First-principles data

free-standing (011) slab of monoclinic (P21/c) HfO2 with 8 cation layers, biaxially strained by +1.5%, no adsorbates
functional: HSE06 on r2SCAN+rVV10 geometries
remark: not checked against measurements; the k-mesh can miss a band edge
mean IE of the two faces: 6.96 eV
electron affinity E_vac − EC (avg. of both sides): 1.69 eV
calculated band gap Eg (counting any surface states): 5.27 eV

free-standing (101) slab of polar orthorhombic (Pca21) ZrO2 with 8 cation layers, polarization along c, 1 NH2⁻ adsorbed on the positive surface and 1 H⁺ on the negative surface per 37 Å² cell
functional: r2SCAN+rVV10
remark: the same calculation in HSE06 missed its lab check; sensitive to the arrangement of H; the k-mesh can miss a band edge
bulk-based ionization potential (IP) of the positive polar face: 6.35 eV
E_vac − E_VBM(bulk) at the negative polar surface: 6.17 eV

free-standing (-101) slab of monoclinic (P21/c) Hf0.5Zr0.5O2 with 8 cation layers, alternating Hf/Zr layers, coverage of 4 H2O per 35 Å² surface cell on each side
functional: r2SCAN+rVV10
remark: not checked against measurements; some molecules are loosely bound and turn easily; sensitive to the arrangement of H; the k-mesh can miss a band edge
mean IE of the two faces: 6.96 eV
electron affinity E_vac − EC (avg. of both sides): 2.61 eV
calculated band gap Eg (counting any surface states): 4.35 eV